Calculated properties

DFT (PBEsol) predicts that orthorhombic CoSi (Pnma, #62) (ε_[010] = +0.5%, uniaxial) has a wavenumber of the lowest-lying optical phonon at the Brillouin zone centre (negative if imaginary) of 144.1 cm-1.
DFT (r2SCAN) predicts that tetragonal Y4Au3Li (P4/mmm, #123) has a wavenumber of the lowest-lying optical phonon at the Brillouin zone centre (negative if imaginary) of 37.45 cm-1.